Calculated properties

HSEsol run on Zr3Si5C8 (P3m1) finished: computed maximum bandgap in the neighbourhood of the Fermi energy = 1.367 eV, computed energy gap between occupied and unoccupied states = 1.367 eV
HSE run on ZnIr2Te4 (#141) finished: computed maximum bandgap in the neighbourhood of the Fermi energy = 1.085 eV, computed energy gap between occupied and unoccupied states = 1.085 eV
TM run on Cu2ZnSiS3Te (010) (#8), film thickness 11.3 Å (remark: doubtful: it includes the strain energy of another functional's geometry) finished: γ_surf = 0.52 J/m²
GGA-PBEsol run on Zr2IrCo3 (#166), neutral Zr monovacancy, 24-atom supercell, referenced to the pure elements finished: formation energy E_f = 2.53 eV
SCAN+rVV10 run on ZrAg4 (#71) (remark: doubtful: it includes the strain energy of another functional's geometry) finished: heat of formation = -0.05 eV per atom
WC run on Cs2Ga2AsPO (Cm) finished: mean atomic volume = 25.1 Å³/atom
optB88-vdW run on Mo2SSe3, Se-site As (site 2 of 3) in a sheet, 1 of 18 replaced (remark: doubtful) finished: workfunction = 5.77 eV
GAM run on TaS2 (R-3m) finished: density of states N(E) averaged over approximately E_F ± 0.4 eV = 0.447 states/eV per atom
r²SCAN+D3(BJ) run on Sb2AsS2 (#12) finished: computed maximum bandgap in the neighbourhood of the Fermi energy = 0.374 eV, computed energy gap between occupied and unoccupied states = 0.374 eV
GGA-PBEsol run on BaCuN (#131), neutral Ba monovacancy, 24-atom supercell, referenced to the pure elements finished: formation energy E_f = 3.62 eV
GGA-PBEsol run on TlMnVBr6 (#149), neutral Br monovacancy, 27-atom supercell, referenced to the pure elements finished: formation energy E_f = 1.89 eV
AM05 run on Hf2Ta2CN3 (11-20) (#164), film thickness 6.1 Å (remark: doubtful: it includes the strain energy of another functional's geometry) finished: γ_surf = 3.06 J/m²
GGA-PBEsol run on Mg6MnGa2 (10-10) (#189), film thickness 13.9 Å (remark: not the ground state) finished: density of states N(E) averaged over approximately E_F ± 0.2 eV = 0.634 states/eV per atom, highest spin magnetic moment among all atomic sites = 3.412 μ_B
r²SCAN+D3(BJ)-ATM run on ScHfAg (100) (#62), film thickness 9.5 Å finished: γ_surf = 1.84 J/m²
r²SCAN run on Al3Ga5P2Sb6 (#6) finished: ρ = 4.727 g/cc, nearest-neighbor distance averaged over all atoms = 2.544 Å, a = 7.323 Å, unit cell dimension b = 4.233 Å, lattice constant c = 14.06 Å, conventional unit-cell parameter β = 100.0 degrees
MACE-MPA-0 (machine-learned potential) run on Mg2Cd2TeSe3 (#5) finished: VRH shear modulus G = 14.64 GPa, VRH-averaged elastic modulus E = 39.10 GPa, highest Gamma-point phonon wavenumber of the calculated cell = 252.8 cm⁻¹, formation energy referenced to the I-42d phases of MgCdSe2 and MgCdTe2 = 9.734 meV/atom, Hill-averaged Poisson ratio = 0.336, isotropic aggregate V_P = 3.674 km/s
AM05 run on Cs3KS2 (#115), Cs-site Ba (site 2 of 3), 1 of 12 replaced (remark: doubtful: it includes the strain energy of another functional's geometry) finished: substitutional energy = 0.12 eV
GGA-PBEsol run on BaScAu (100) (#129), film thickness 14.5 Å finished: density of states N(E) averaged over approximately E_F ± 0.2 eV = 1.491 states/eV per atom
r²SCAN run on CaLa2Au6 (#191) finished: heat of formation = -0.83 eV per atom
rSCAN run on Ir2Rh (#139) finished: density of states N(E) averaged over approximately E_F ± 0.2 eV = 0.977 states/eV per atom, average v_F = 6.304 10⁵ m/s
PBEsol+D3(BJ) run on In6P2As3Sb (#25), As-site S (site 1 of 2), 1 of 6 replaced finished: computed energy gap between occupied and unoccupied states = 0.000 eV
GGA-PBEsol run on GeSi8C (#160) finished: lowest zone-centre optic mode frequency (negative when imaginary) = 67.60 cm⁻¹
HSE run on Ni2TeSe3, neutral Te vacancy in a sheet, 36-atom cell, from the pure elements (remark: doubtful: it includes the strain energy of another functional's geometry) finished: formation energy E_f = 0.32 eV
r²SCAN run on PdAgZn2 (110) (#123), film thickness 4.0 Å (remark: doubtful) finished: density of states N(E) averaged over approximately E_F ± 0.2 eV = 0.353 states/eV per atom